DFT results

SrMoF6 (R-3) by PBEsol+DMFT -> maximum PM-phase persistent d-shell moment 1.852 Bohr magnetons, largest instantaneous d-shell moment m_inst 2.077 Bohr magnetons
tetragonal Fe7Co (I4/mmm, tetragonal) by PBEsol+DMFT -> maximum PM-phase persistent d-shell moment 2.028 Bohr magnetons, largest instantaneous d-shell moment m_inst 2.472 Bohr magnetons
layered LiMoO2 (R-3m) by PBEsol+DMFT -> maximum PM-phase persistent d-shell moment 0.140 Bohr magnetons, largest instantaneous d-shell moment m_inst 1.623 Bohr magnetons, quasiparticle mass enhancement 1.162
tetragonal Ni2Cu (I41/amd, tetragonal), (001) surface plane, 5.2 Å thin film by PBEsol+DMFT -> maximum PM-phase persistent d-shell moment 0.707 Bohr magnetons, largest instantaneous d-shell moment m_inst 1.028 Bohr magnetons, quasiparticle mass enhancement 4.848
tetragonal Rh3CoGa4 (P4/mmm, tetragonal), neutral point defect V_{Co}, supercell of 32 atoms by PBEsol+DMFT -> maximum PM-phase persistent d-shell moment 0.341 Bohr magnetons, largest instantaneous d-shell moment m_inst 1.442 Bohr magnetons
orthorhombic Rb2VAs2 (Ibam, orthorhombic), point defect Ta_{V}, 1 in every 6 substituted by PBEsol+DMFT -> maximum PM-phase persistent d-shell moment 1.901 Bohr magnetons, largest instantaneous d-shell moment m_inst 2.447 Bohr magnetons
Heusler Co2FeSi, point defect Ru_{Co}, 1 in every 16 substituted by PBEsol+DMFT -> maximum PM-phase persistent d-shell moment 2.497 Bohr magnetons, largest instantaneous d-shell moment m_inst 2.711 Bohr magnetons
FeOBr (P2/c) by PBEsol+DMFT -> maximum PM-phase persistent d-shell moment 4.733 Bohr magnetons, largest instantaneous d-shell moment m_inst 4.757 Bohr magnetons